First-principles data

* Zr₈CN₂(001) surface (C2/m), film 9.7 angstroms in thickness: HSE06 (remark: doubtful: it includes the strain energy of another functional's geometry) surface energy 1.65 J/m²
* InCrGaF6 (C2), neutral H interstitial, 27-atom cell: HSE06 largest shift of a host atom 1.305 Å
* YGeBi(001) surface (Cmcm), film 6.2 angstroms in thickness: PBEsol surface energy 0.94 J/m²
* intermetallic YCu₂Zn (Pnma), neutral Y antisite on the Cu site (Y_{Cu}) (9-fold site), 32-atom supercell: r2SCAN mean outward shift of the defect site's first shell of neighbours 0.174 Å, largest shift of a host atom 0.713 Å